DFT results

Formula	System	Functional	Remark	Gibbs free energy barrier at 25 °C (largest rise from the reactants or any preceding minimum) [kJ/mol]
aqueous oxidation of the Si-H bond of Si(SiH3)(PH2)(OH)-H (a cluster model of silicon with phosphorus) by H2O2	3 additional explicit water molecules, 1 M etchant, stepwise oxidation, alternative to the lowest pathway found	ωB97M-V/SMD//B3LYP-D4	this method missed its lab check; probably too high, as this functional overestimates saddles with a long O-O bond	132.2